formula; case; method; result
[Ag(NH2OH)(OH)](aq); "linear, singlet, ligand bound by 1 amine N, protonated at O on N; ligand, in any protonation state: hydroxylamine"; B3LYP-D4/C-PCM with no outer waters; "O-H bond length of the most positive H 0.971 Å; zero-point energy 141.5 kJ/mol; coordination number of Ag 2"
[InCl3(H2O)3](aq); distorted octahedral, S = 0; B3LYP-D4/C-PCM with no outer waters; "O-H bond length of the most positive H 0.973 Å; zero-point energy 202.4 kJ/mol; coordination number of In 6"
[Cu(C7H4O3)(H2O)4](aq); "octahedral, doublet, ligand bound by 1 carboxyl O and 1 phenolic O; ligand, in any protonation state: salicylate"; B3LYP-D4/C-PCM with no outer waters; "O-H bond length of the most positive H 0.972 Å; zero-point energy 504.5 kJ/mol; coordination number of Cu 6"
dication [Sc(C5H7O2)(H2O)5]²⁺ in water; "capped trigonal prismatic, singlet, ligand bound by 2 carbonyl O; ligand, in any protonation state: acetylacetonate"; B3LYP-D4/C-PCM with no outer waters; "O-H bond length of the most positive H 0.971 Å; zero-point energy 615.5 kJ/mol; coordination number of Sc 7"
[Ga(NO3)2(H2O)4]⁺ in aqueous solution; "octahedral, singlet, ligand bound by 2 O; ligand, in any protonation state: nitrate"; B3LYP-D4/C-PCM with no outer waters; "O-H bond length of the most positive H 0.974 Å; zero-point energy 354.1 kJ/mol; coordination number of Ga 6"
aqueous [Ru(C2H8N2)(H2O)4]²⁺; "octahedral, singlet, ligand bound by 2 amine N; ligand, in any protonation state: ethylenediamine"; B3LYP-D4/C-PCM with no outer waters; "O-H bond length of the most positive H 0.971 Å; zero-point energy 570.4 kJ/mol; coordination number of Ru 6"
[MoO2(O2)(OH)]⁻ in aqueous solution; "roughly trigonal bipyramidal, singlet, ligand bound by 2 O; ligand, in any protonation state: peroxide"; B3LYP-D4/C-PCM with no outer waters; "O-H bond length of the most positive H 0.971 Å; zero-point energy 62.9 kJ/mol; coordination number of Mo 5"
dication [Sn(H2O)5]²⁺ in water; roughly square pyramidal, singlet; B3LYP-D4/C-PCM with no outer waters; "O-H bond length of the most positive H 0.973 Å; zero-point energy 315.7 kJ/mol; coordination number of Sn 5"